Calculations on Au1 I2 Rb3 in I4/mmm with r²SCAN (remark: doubtful) yield a directionally averaged hole effective mass (harmonic mean) of 2.062 m₀. Calculations on the Fe2 Se2 Tl1(100) surface in I4/mmm (thickness t = 5.4 Å) with GGA-PBEsol yield a density of electronic states g(E) within roughly 0.2 eV on either side of the Fermi level of 0.742 states/eV per atom, a near-E$_F$ spin polarization of -65.64 % and a highest spin moment of any atom of 2.600 μ_B. Calculations on a neutral O interstitial in Zn4S3Te in P-4m2 (32-atom cell) with HSE yield a calculated largest energy gap near the Fermi level of 2.220 eV and a calculated E$_{gap}$ (HOMO-LUMO) of 2.220 eV. With SevenNet-l3i5 (machine-learned potential), we obtain for Co at the Ni position in Ni1 S6 Ti3 in P$\bar{3}$1c (site fraction 1/4) a substitutional energy of 0.04 eV. Calculations on Ag1 Al1 Ru1 Ti1 in I$\bar{4}$m2 with HSEsol yield a density of electronic states g(E) within roughly 0.2 eV on either side of the Fermi level of 0.472 states/eV per atom and an average v$_F$ of 4.830 10⁵ m/s. Calculations on Ga at the Ni position (site 2 of 5) in Co2 Fe4 Ni9 Pt1 in Pmmm (11.1% Ga doping) with HSE yield a density of electronic states g(E) within roughly 0.4 eV on either side of the Fermi level of 0.232 states/eV per atom, a near-E$_F$ spin polarization of -8.76 %, a total magnetic moment per cell of 23.15 μ_B and a highest spin moment of any atom of 3.525 μ_B. Calculations on Nb1 O4 V1 in Pmma with HSE yield a highest spin moment of any atom of 1.515 μ_B. Calculations on the neutral Mo self-interstitial in Mo2 Se8 V1 W1 in Pmm2 (24 atoms per supercell) with r2SCAN+rVV10 (remark: doubtful: the cells may differ in a second way, such as a distortion that only some of them made, so their differences needn't come from the stated change) yield a density of electronic states g(E) within roughly 0.4 eV on either side of the Fermi level of 0.208 states/eV per atom. Calculations on I substituting for Te in VSiTe in P4/nmm (1 in 8) with DFT-LDA yield a density of electronic states g(E) within roughly 0.4 eV on either side of the Fermi level of 0.643 states/eV per atom. Calculations on the C3 Cr2 Y2(010) surface in C2/m (thickness t = 6.7 Å) with r²SCAN yield a workfunction of 3.53 eV. With r²SCAN, we obtain for the Ba1 Pt1 Zn3(100) surface in I4mm (thickness t = 8.8 Å) (remark: doubtful: the cells may differ in a second way, such as a distortion that only some of them made, so their differences needn't come from the stated change) a density of electronic states g(E) within roughly 0.2 eV on either side of the Fermi level of 0.462 states/eV per atom. Calculations on neutral Ir on the Al site in ordered IrGa$_{0.75}$Al$_{0.25}$ in P4/mmm (32 atoms per supercell) with HSE03 yield a density of electronic states g(E) within roughly 0.4 eV on either side of the Fermi level of 0.317 states/eV per atom.